Computed values

Q: What does PBEsol ΔSCF on r2SCAN geometries give for a Zn–H defect pair (Zn_In–H_i) in cubic In2O3 (charge 0, on the In site with 6 O at 2.13 to 2.23 Å, atom: O with 1 H at 1.01 Å, 3 In at 2.22 to 2.50 Å, 1 Zn at 2.38 Å and 1 O at 2.61 Å, 1.0 Å from the defect) (remark: such values missed their lab check)?
A: The binding-energy shift of the O 1s photoemission peak from its position in the defect-free material is 1.11 eV.

Task: estimate the PBEsol on r2SCAN geometries result for one impact of a neutral 25 eV Ar atom on initially clean buckled-dimer Si(100)-p(2×2) with 10.2 Cl atoms added per nm² (incident along the normal, aimed at a point 0.1 Å from the middle of the widest gap between the top atoms, on a line that passes 0.29 Å from Cl 1.1 Å below the top and 0.60 Å from Si 3.0 Å below the top, slab at 0 K) (remark: not checked against measurements; one trajectory, not a mean).
Answer: energy of the relaxed post-impact slab and all outgoing species at rest, relative to the initial slab plus the isolated projectile 3.58 eV

Q: What does ωB97M-V//ωB97X-D3(BJ) give for the gas-phase ion-pair formation e⁻ + HfCl(OMe)3 → Hf(OMe)3⁺ + Cl⁻ + e⁻ (remark: not checked against measurements)?
A: The thermochemical threshold at 0 K is 7.80 eV.

Q: What does DD-r2SCAN give for Se on O's site in InGaZnO4 (space group P2/m) (with its cations ordered, on the O site with 2 Ga + 2 Zn neighbours at a mean 2.03 Å, net spin 0 μB at charge +2 and 1 μB at charge +1) (remark: one charge is never the lowest (negative U); one vibration describes it poorly; such values missed their lab check)?
A: The electron–phonon coupling strength (Huang–Rhys factor) in charge state +2, from the geometry of charge state +1 is 53, the effective vibrational energy ħΩ of the charge +2 state along the +2/+1 configuration coordinate is 34 meV and the effective vibrational energy ħΩ of the charge +1 state along the +2/+1 configuration coordinate is 20 meV.

Task: estimate the transition-state theory on r2SCAN+rVV10 result for the reaction H* + H* → H2(g) (recombinative desorption) at the two atoms of one dimer (Si-H and Si-H) on otherwise clean Si(001)-2×1 with one C atom substituted at the nearest equivalent top-layer site that is not bonded to the site (cell cross-section 2.36 nm² parallel to the surface) (remark: this method missed its lab check on barriers).
Answer: log k (base 10, s⁻¹), 400 °C -4.5, log k (base 10, s⁻¹), 600 °C -0.3, log k (base 10, s⁻¹), 800 °C 2.3 and log k (base 10, s⁻¹), 1000 °C 4.0

Q: What does r2SCAN on r2SCAN+rVV10 geometries give for a surface Zr atom (bonded to 6 O, and to N of the adsorbate; 1.8 Å below the adsorbate-free surface's top heavy atom; one of 2 alike) beside reacted benzotriazole (split into C6H4N3 (on Zr) and H (on O)) on hydroxylated monoclinic ZrO2(-111), with 4.5 bridging OH per nm² (coverage 0.75 per nm²) (remark: other products may be lower)?
A: The Zr Bader charge (ground state) is 2.63 e, the Bader atomic charge q(Zr) in the core-hole final state, hole charge counted is 2.67 e and the max–min spread in initial-state Zr 3d5/2 chemical shifts among like atoms is 0.26 eV.

Q: What does ωB97X-D3(BJ) give for gaseous InF(NH2) (name: amidofluoroindium)?
A: The zero-point energy is 0.708 eV, the lowest harmonic vibrational wavenumber is 123 cm⁻¹ and the highest harmonic vibrational frequency is 3627 cm⁻¹.

Task: estimate the DFT-PBEsol result for Pca2_1 ZrO2:(Y,Ti) with 6.25% Y and 3.12% Ti on the cation sublattice and 1.56% charge-compensating V_O on the O sublattice (zero external stress, random alloy modelled by one Zr29Y2TiO63 SQS).
Answer: tr(ε^S)/3 (static, relative) 28.0, κ along the long axis a (static, fixed strain) 23.0, clamped static relative permittivity along b 28.9 and static dielectric constant along the polar c axis at fixed strain 32.2